Relaxed structures from a DFT study of randomly placed Ti atoms on W sites in W (Im-3m); 6.0 per 100 lattice sites

They can include metastable forms, forms that only their symmetry keeps from distorting, and reference structures, such as a clean host or a free molecule. Many lattices were held, and may come from another functional. Learned potentials proposed many of the starting structures, and made any amorphous part.

A periodic cell (12 Ti and 188 W atoms), relaxed in PBEsol with the lattice free:
200
Lattice="-3.1373 -6.2808 -12.5691 3.1391 -12.5596 6.283 -14.1304 -1.5692 4.7162" pbc="T T T"
W -4.71 -7.862 -10.998
W -6.284 -9.42 -9.421
W -3.137 -9.42 -9.419
W -6.275 -6.285 -9.421
W -3.135 -6.284 -9.432
W -1.567 -14.13 -7.858
W -7.847 -10.999 -7.853
W -4.706 -10.987 -7.864
W -1.565 -10.991 -7.854
W -7.847 -7.852 -7.855
W -1.57 -7.854 -7.858
W -10.984 -7.849 -7.86
W -4.711 -7.845 -7.856
W -4.708 -4.703 -7.854
W -14.127 -7.857 -7.849
W 0.002 -18.828 -6.285
W -6.278 -15.698 -6.284
W -3.133 -15.696 -6.3
W -12.559 -12.566 -6.281
W -9.419 -12.557 -6.283
W -6.272 -12.556 -6.277
W -3.135 -12.557 -6.284
W -15.702 -9.417 -6.282
W -12.554 -9.421 -6.279
W -9.416 -9.421 -6.286
W -6.28 -9.418 -6.282
W -3.139 -9.422 -6.277
W -12.565 -6.281 -6.285
W -9.415 -6.282 -6.282
W -6.276 -6.282 -6.28
W -3.14 -6.283 -6.291
W -7.836 -17.273 -4.713
Ti -4.709 -17.267 -4.711
W -1.579 -17.272 -4.712
W -14.125 -14.128 -4.715
W -10.991 -14.125 -4.714
W -7.85 -14.129 -4.724
W -4.709 -14.141 -4.709
W -1.568 -14.132 -4.709
W -14.125 -10.991 -4.723
W -10.983 -10.992 -4.716
W -7.846 -10.988 -4.711
W -4.707 -10.997 -4.711
W -1.57 -10.992 -4.718
W -4.709 -7.851 -4.709
W -1.569 -7.851 -4.716
W -14.129 -7.848 -4.709
W -10.99 -7.846 -4.723
W -7.85 -7.85 -4.717
W -7.855 -4.708 -4.717
W -4.708 -4.713 -4.714
W -1.569 -4.71 -4.708
W -9.421 -18.836 -3.145
W -6.284 -18.844 -3.141
W -12.558 -15.698 -3.141
W -9.423 -15.703 -3.144
W -6.288 -15.697 -3.138
W -3.142 -15.702 -3.144
W 0.004 -15.707 -3.148
W -12.556 -12.556 -3.136
W -9.419 -12.566 -3.141
W -6.285 -12.556 -3.135
W -3.146 -12.554 -3.146
W 0.005 -12.557 -3.141
W -12.56 -9.42 -3.135
W -9.422 -9.425 -3.134
W -6.28 -9.417 -3.14
W -3.135 -9.42 -3.136
W 0.001 -9.415 -3.141
W -15.7 -6.283 -3.14
W -12.562 -6.286 -3.138
W -9.418 -6.28 -3.128
W -6.28 -6.278 -3.139
W -3.142 -6.282 -3.149
W -6.279 -3.142 -3.137
W -3.143 -3.136 -3.144
W -14.127 -17.27 -1.57
W -10.991 -17.272 -1.569
W -7.851 -17.271 -1.561
W -4.71 -17.272 -1.581
W -14.132 -14.135 -1.575
W -10.987 -14.137 -1.569
W -7.848 -14.135 -1.574
W -4.705 -14.132 -1.566
Ti -1.579 -14.139 -1.58
W -14.131 -10.989 -1.569
W -10.991 -11 -1.573
W -7.846 -10.995 -1.57
W -4.708 -10.989 -1.57
W -1.572 -10.992 -1.577
W -10.999 -7.851 -1.582
W -14.133 -7.845 -1.572
W -7.839 -7.848 -1.582
W -4.701 -7.848 -1.566
W -1.565 -7.838 -1.575
W -14.128 -4.712 -1.572
W -10.992 -4.706 -1.581
W -7.846 -4.701 -1.571
W -4.699 -4.709 -1.57
Ti -1.572 -4.708 -1.565
W -1.574 -1.576 -1.569
W -12.568 -18.834 0.004
W -12.562 -15.7 0
W -9.423 -15.697 -0.002
W -6.278 -15.697 -0.001
W -3.142 -15.705 0.007
W 0.004 -15.698 0
W -12.564 -12.564 0.002
W -6.28 -12.56 0.001
W -3.134 -12.554 0.005
Ti 0.005 -12.557 0.003
W -9.421 -12.549 0.003
W -12.553 -9.417 0.009
Ti -9.418 -9.41 0
W -6.286 -9.42 0
W -3.138 -9.421 -0.003
W -0.002 -9.433 0.009
W -12.549 -6.275 0
Ti -9.419 -6.286 0.002
W -6.295 -6.279 -0.002
W -3.149 -6.293 -0.002
W 0.01 -6.289 -0.003
W -9.422 -3.15 0.001
W -6.285 -3.142 0.001
W -3.152 -3.135 0.002
W 0.018 -3.129 -0.001
W -10.979 -17.265 1.575
Ti -7.849 -17.272 1.57
W -10.986 -14.131 1.569
W -7.849 -14.14 1.569
W -4.711 -14.127 1.575
W -1.571 -14.137 1.57
W 1.574 -14.133 1.575
W -10.992 -10.999 1.573
W -7.845 -10.994 1.575
W -4.709 -10.99 1.566
W -1.574 -10.985 1.574
W -10.999 -7.852 1.582
W -14.131 -7.847 1.566
W -7.841 -7.848 1.583
W -4.703 -7.849 1.577
W -1.569 -7.832 1.567
W -14.132 -4.708 1.561
W -10.991 -4.707 1.584
W -7.844 -4.706 1.577
W -4.696 -4.71 1.573
Ti -1.574 -4.709 1.567
W -7.851 -1.572 1.573
W -4.71 -1.562 1.571
W -12.563 -15.7 3.142
W -9.42 -15.701 3.148
W -6.277 -15.69 3.145
W -12.554 -12.55 3.136
W -6.281 -12.556 3.139
W -3.142 -12.565 3.143
W -0.001 -12.547 3.133
W -12.559 -9.418 3.147
W -9.425 -9.421 3.134
W -6.287 -9.422 3.14
W -3.126 -9.427 3.133
Ti -0.001 -9.419 3.14
W -12.571 -6.287 3.14
W -9.42 -6.279 3.131
W -6.284 -6.28 3.138
W -3.141 -6.28 3.148
W 0.006 -6.29 3.146
W -12.566 -3.142 3.141
W -9.42 -3.131 3.141
W -6.284 -3.144 3.141
W -9.416 -12.559 3.153
W -10.999 -14.132 4.713
W -7.844 -14.127 4.711
W -4.705 -14.125 4.717
W -1.568 -14.134 4.717
W -10.992 -10.982 4.71
W -7.848 -10.985 4.712
W -4.709 -10.982 4.71
W -1.571 -10.994 4.73
W 1.573 -10.994 4.719
W -10.985 -7.839 4.722
W -7.841 -7.847 4.721
Ti -4.71 -7.85 4.712
W -1.584 -7.849 4.716
Ti -10.985 -4.71 4.716
W -7.86 -4.71 4.716
W -9.421 -15.692 6.286
W -12.542 -12.555 6.287
Ti -9.414 -12.559 6.287
W -6.291 -12.562 6.282
W -3.141 -12.562 6.28
W 0.005 -12.557 6.283
W -12.558 -9.411 6.279
W -9.423 -9.431 6.285
W -6.286 -9.42 6.286
W -12.574 -6.278 6.29
W -10.991 -14.135 7.864
W -7.848 -14.126 7.858
W -11.004 -10.99 7.857
W -7.846 -10.98 7.855
W -9.42 -12.559 9.421

A periodic cell (12 Ti and 188 W atoms), relaxed in PBEsol with the lattice free:
200
Lattice="0.0076 -6.2762 -12.5739 -12.5653 -6.2753 3.1507 -6.282 12.5572 -6.2856" pbc="T T T"
W -7.853 4.715 -17.288
W -15.684 0.007 -15.709
W -6.273 0.007 -15.712
W -3.136 0.005 -15.715
W -12.557 3.131 -15.71
W -9.414 3.137 -15.711
W -6.27 3.144 -15.717
W -6.274 6.283 -15.717
W -17.273 -1.564 -14.138
W -14.134 -1.565 -14.136
W -10.985 -1.565 -14.136
W -7.845 -1.558 -14.145
W -4.705 -1.576 -14.143
W -17.271 1.573 -14.146
W -14.127 1.579 -14.137
W -10.985 1.574 -14.133
W -7.847 1.576 -14.148
W -4.704 1.572 -14.145
W -10.989 4.713 -14.148
W -7.845 4.716 -14.14
W -4.705 4.71 -14.147
W -12.56 -6.271 -12.565
W -3.138 -6.275 -12.57
W -15.694 -3.131 -12.574
W -12.554 -3.136 -12.571
W -9.422 -3.131 -12.575
W -6.283 -3.14 -12.569
W -3.13 -3.131 -12.575
W -15.702 0.006 -12.566
W -12.559 0.005 -12.577
W -9.416 0.003 -12.571
W -6.275 0.005 -12.572
W -3.134 0.004 -12.575
W -15.699 3.14 -12.569
W -12.559 3.146 -12.565
W -9.421 3.141 -12.567
W -6.279 3.141 -12.573
W -9.419 6.281 -12.567
W -6.282 6.279 -12.576
W -10.987 -7.852 -11.005
W -14.127 -7.841 -10.996
W -7.84 -7.845 -10.989
Ti -4.699 -7.844 -10.989
W -14.126 -4.706 -10.999
W -10.99 -4.705 -10.997
W -7.854 -4.706 -10.996
W -4.701 -4.711 -11.006
W -1.561 -4.709 -11.002
W -14.132 -1.563 -10.991
W -10.989 -1.568 -10.996
W -7.844 -1.569 -11.005
W -4.705 -1.565 -11.001
W -1.565 -1.577 -11.01
W -17.276 1.574 -10.983
W -14.13 1.575 -10.991
W -10.988 1.572 -10.993
W -7.845 1.573 -11.001
W -4.707 1.571 -11.001
W -14.134 4.713 -10.995
W -10.991 4.709 -10.999
W -7.851 4.708 -10.998
W -4.709 4.721 -10.993
W -7.837 7.842 -11
W -12.556 -9.411 -9.417
W -9.411 -9.406 -9.421
W -12.559 -6.274 -9.422
W -9.421 -6.274 -9.424
W -6.28 -6.271 -9.429
W -3.131 -6.274 -9.419
W -15.7 -3.136 -9.427
W -12.558 -3.137 -9.425
W -9.414 -3.141 -9.433
W -6.277 -3.134 -9.425
W -3.139 -3.141 -9.432
W -15.701 0.004 -9.427
W -12.56 0.003 -9.422
W -9.419 0.003 -9.427
W -6.278 -0.001 -9.427
W -3.138 -0.004 -9.431
W -12.559 3.142 -9.422
W -9.424 3.148 -9.421
W -6.281 3.136 -9.43
W -3.134 3.135 -9.431
W -15.698 3.153 -9.42
W -12.566 6.284 -9.412
W -9.427 6.293 -9.426
W -6.283 6.279 -9.429
W -6.294 9.432 -9.424
W -10.989 -7.843 -7.852
W -7.85 -7.847 -7.853
W -14.132 -4.707 -7.85
W -10.988 -4.704 -7.854
W -7.845 -4.711 -7.852
W -4.707 -4.708 -7.856
W -1.571 -4.709 -7.862
W -10.988 -1.565 -7.856
W -7.847 -1.571 -7.859
W -4.706 -1.57 -7.859
W -1.564 -1.571 -7.862
Ti -17.271 1.573 -7.851
W -10.993 1.57 -7.853
W -7.851 1.573 -7.86
W -4.706 1.578 -7.856
W -17.274 4.7 -7.852
W -14.135 4.712 -7.857
W -10.987 4.705 -7.861
W -7.839 4.714 -7.856
Ti -4.709 4.71 -7.859
W -10.993 7.847 -7.857
W -14.132 -1.566 -7.85
W -14.143 1.57 -7.845
W -7.848 7.846 -7.849
W -12.56 -9.416 -6.281
W -12.56 -6.273 -6.277
W -9.417 -6.277 -6.281
W -6.273 -6.27 -6.277
W -12.556 -3.13 -6.28
W -9.42 -3.137 -6.283
W -6.282 -3.131 -6.28
W -3.14 -3.135 -6.274
W 0.002 -3.136 -6.29
W -15.696 0.004 -6.28
W -12.555 0.004 -6.284
W -9.419 0.005 -6.275
W -6.274 -0.002 -6.285
W -3.139 0.001 -6.291
W -15.7 3.147 -6.273
W -12.559 3.149 -6.279
W -9.425 3.146 -6.279
W -6.284 3.135 -6.282
W -3.136 3.136 -6.283
W -15.698 6.279 -6.284
Ti -12.561 6.282 -6.275
W -9.434 6.28 -6.283
W -6.288 6.286 -6.281
W -9.417 9.414 -6.298
W -6.277 9.418 -6.284
W -6.283 12.549 -6.293
W -10.991 -7.844 -4.709
W -14.127 -4.702 -4.707
W -10.991 -4.709 -4.71
W -7.855 -4.705 -4.708
W -4.714 -4.709 -4.718
W -14.147 -1.564 -4.707
W -10.998 -1.569 -4.706
W -7.846 -1.566 -4.715
W -4.714 -1.564 -4.719
W -1.573 -1.567 -4.721
W -17.271 1.565 -4.717
W -14.13 1.565 -4.705
W -10.994 1.571 -4.715
W -7.846 1.581 -4.723
W -4.71 1.57 -4.705
W -1.576 1.577 -4.722
W -17.273 4.718 -4.704
W -14.141 4.698 -4.712
W -10.981 4.703 -4.71
W -7.843 4.713 -4.711
W -4.707 4.707 -4.722
W -7.844 7.847 -4.714
W -4.711 7.849 -4.715
W -14.155 7.855 -4.712
W -10.985 7.868 -4.708
W -12.566 -6.278 -3.124
W -9.425 -6.274 -3.139
W -12.563 -3.142 -3.143
W -9.412 -3.136 -3.136
W -6.269 -3.138 -3.14
Ti -3.147 -3.141 -3.14
W -15.705 0.008 -3.13
W -12.558 0.004 -3.144
Ti -9.421 0.008 -3.146
W -6.293 0 -3.137
W -3.128 -0.011 -3.147
W -15.707 3.148 -3.141
W -9.424 3.132 -3.139
W -6.284 3.148 -3.143
W -3.143 3.146 -3.145
W -12.566 3.153 -3.14
Ti -12.56 6.279 -3.145
W -9.431 6.275 -3.141
W -10.992 -4.694 -1.56
W -7.851 -4.707 -1.571
W -14.126 -1.572 -1.56
Ti -11.004 -1.569 -1.56
W -7.869 -1.574 -1.561
W -4.71 -1.558 -1.564
W -1.566 -1.571 -1.568
W -14.14 1.565 -1.569
W -11.001 1.567 -1.565
W -7.845 1.579 -1.575
Ti -4.705 1.581 -1.578
W -1.575 1.575 -1.569
Ti -12.565 -6.282 0.002
W -12.569 -3.144 0.006
W -9.419 -3.137 0.011
W -6.281 -3.144 -0.001
W -9.414 0.008 -0.001
Ti -6.291 -0.002 0.002
Ti -10.996 -4.701 1.586

A periodic cell (12 Ti and 188 W atoms), relaxed in PBEsol with the lattice free:
200
Lattice="0.0002 12.5568 6.2774 0.0002 6.2793 -12.5564 -15.7196 -0.0003 0.0001" pbc="T T T"
W -3.142 6.279 -12.554
W -14.142 7.842 -10.994
W -10.999 7.849 -10.986
W -1.575 7.846 -10.996
W -7.856 7.851 -10.992
W -4.714 7.86 -10.987
W -15.714 6.284 -9.417
W -12.576 6.278 -9.417
W -9.439 6.273 -9.417
W -6.289 6.278 -9.41
W -3.143 6.276 -9.42
Ti -15.71 9.41 -9.43
W -12.584 9.419 -9.412
W -9.437 9.417 -9.418
W -6.297 9.417 -9.411
W -3.142 9.408 -9.417
W -15.71 12.556 -9.416
W -9.436 12.557 -9.416
W -6.294 12.561 -9.406
W -14.154 4.706 -7.852
W -7.859 4.709 -7.851
W -4.71 4.705 -7.854
W -7.86 7.855 -7.853
W -4.715 7.852 -7.85
W -4.707 10.993 -7.855
W -14.144 14.129 -7.851
W -10.996 14.12 -7.853
W -7.855 14.124 -7.853
W -11.003 4.717 -7.848
W -1.571 4.711 -7.845
W -14.141 7.841 -7.848
W -11.002 7.853 -7.849
W -1.574 7.853 -7.846
W -14.144 10.982 -7.845
W -10.997 10.985 -7.846
W -7.858 10.993 -7.85
Ti -1.582 10.987 -7.849
W -4.72 14.127 -7.846
W -1.581 14.123 -7.848
W -15.711 3.137 -6.274
W -9.442 3.138 -6.275
W -6.291 3.148 -6.282
W -3.144 3.141 -6.278
W -12.579 6.274 -6.281
W -9.424 6.279 -6.278
Ti -6.288 6.281 -6.285
W -3.15 6.28 -6.289
W -0.003 6.276 -6.279
W -15.714 9.42 -6.282
W -12.568 9.422 -6.276
W -9.433 9.419 -6.279
W -6.294 9.413 -6.275
W -3.151 9.413 -6.274
Ti -15.708 12.558 -6.277
W -12.584 12.565 -6.281
W -9.433 12.558 -6.269
W -6.293 12.555 -6.274
W -3.146 12.559 -6.271
W -15.704 15.692 -6.282
Ti -12.568 15.695 -6.274
W -9.442 15.697 -6.278
W -6.293 15.691 -6.277
W -3.149 15.706 -6.28
W -12.58 18.828 -6.275
W -6.286 18.828 -6.28
W -14.15 4.714 -4.711
W -11.002 4.712 -4.708
W -7.858 4.707 -4.707
W -4.713 4.709 -4.698
W -1.572 4.714 -4.71
W -11.008 7.846 -4.713
W -7.862 7.847 -4.703
W -1.57 7.844 -4.706
W -14.149 7.85 -4.712
W -4.71 7.856 -4.7
W -14.144 10.981 -4.699
W -11.003 10.98 -4.711
W -7.854 10.985 -4.711
W -4.718 10.993 -4.711
W -1.578 10.989 -4.71
W -14.155 14.13 -4.703
W -10.999 14.125 -4.712
W -7.851 14.13 -4.713
W -4.703 14.125 -4.71
Ti -1.577 14.135 -4.702
W -14.15 17.27 -4.708
W -10.998 17.271 -4.709
W -7.856 17.27 -4.71
W -4.717 17.269 -4.712
W -1.574 17.258 -4.708
W -6.298 6.278 -3.162
W -3.132 6.279 -3.154
W -15.717 3.143 -3.134
W -12.575 3.139 -3.149
W -9.434 3.145 -3.136
W -6.293 3.133 -3.145
W -3.142 3.136 -3.147
W -15.712 6.276 -3.141
W -12.576 6.28 -3.129
W -9.441 6.276 -3.139
W -15.716 9.413 -3.135
W -12.579 9.421 -3.144
W -9.436 9.421 -3.14
W -6.29 9.425 -3.14
W -3.138 9.424 -3.143
W -15.709 12.557 -3.141
W -12.562 12.557 -3.14
Ti -9.435 12.561 -3.139
W -6.299 12.562 -3.139
W -3.148 12.56 -3.128
W -12.576 15.693 -3.142
W -9.432 15.69 -3.136
W -6.291 15.696 -3.141
W -3.151 15.704 -3.133
W 0.001 15.702 -3.134
W -14.148 1.568 -1.568
W -11.005 1.568 -1.565
W -7.859 1.572 -1.569
W -4.715 1.58 -1.57
W -1.572 1.572 -1.57
W -14.152 4.704 -1.574
W -11 4.703 -1.57
W -7.846 4.71 -1.569
Ti -4.716 4.719 -1.558
W -1.585 4.709 -1.574
W -10.998 7.846 -1.574
W -7.844 7.842 -1.564
Ti -4.716 7.842 -1.568
W -1.587 7.846 -1.566
W -14.152 7.853 -1.574
W -14.152 10.993 -1.568
W -11.009 10.985 -1.566
W -7.858 10.984 -1.568
W -4.71 10.982 -1.576
W -1.569 10.989 -1.566
W -14.152 14.125 -1.565
W -11.002 14.128 -1.565
W -7.852 14.128 -1.566
W -4.714 14.124 -1.571
W -1.575 14.13 -1.577
W -9.433 0.003 0.001
W -0.002 0.003 0
W -15.715 3.141 0.006
W -12.575 3.148 0.002
W -9.437 3.141 0
W -6.299 3.124 -0.001
W -3.135 3.124 -0.006
W -15.702 6.277 -0.003
Ti -12.578 6.276 0.003
W -9.45 6.277 0
W -6.306 6.287 0.006
W -3.123 6.284 0.004
W -15.718 9.416 -0.002
W -12.574 9.411 -0.002
W -9.434 9.414 -0.002
W -6.293 9.43 0.001
W -3.141 9.428 0.002
W -12.576 12.565 -0.002
W -9.432 12.554 -0.01
W -6.287 12.562 -0.001
W -3.143 12.562 0.004
W -0.001 12.555 0.001
Ti -12.573 15.695 -0.005
W -14.147 4.707 1.564
W -10.996 4.706 1.574
W -7.844 4.711 1.566
Ti -4.72 4.706 1.561
W -1.592 4.715 1.57
W -7.854 7.846 1.567
W -4.71 7.832 1.563
W -1.574 7.848 1.566
W -14.154 7.85 1.569
W -11.002 7.852 1.569
W -14.147 10.985 1.565
W -11.003 10.987 1.567
W -7.858 10.985 1.569
W -4.715 10.986 1.568
W -1.573 10.984 1.569
W -14.151 14.123 1.574
W -10.998 14.124 1.578
W -7.854 14.126 1.572
W -4.717 14.123 1.565
W -1.579 14.131 1.57
W -12.572 6.276 3.128
W -3.148 6.284 3.142
W -9.435 9.415 3.136
W -6.287 9.417 3.141
W -3.141 9.418 3.139
W 0.001 9.417 3.133
W -15.714 12.556 3.14
W -12.576 12.555 3.14
W -9.439 12.559 3.139
W -6.29 12.553 3.138
W -3.143 12.554 3.141
W -12.58 9.413 3.153
W -14.152 10.991 4.706
W -10.999 10.987 4.703
W -7.854 10.984 4.709
W -4.711 10.984 4.711
W -1.573 10.989 4.709
